Calculated properties

Task: estimate the r2SCANh result for cubic strontium zirconium trioxide (space group Pm-3m, no. 221) (relaxed at 5 GPa from Pm-3m).
Answer: computed bandgap energy 4.84 eV

Task: estimate the r2SCAN result for GeSi3O8 (space group P3m1).
Answer: length of lattice vector a 5.321 angstrom, cell length c 8.712 angstrom, ρ$_{calc}$ 2.215 g cm⁻³ and ⟨d$_{NN}$⟩ 1.611 angstrom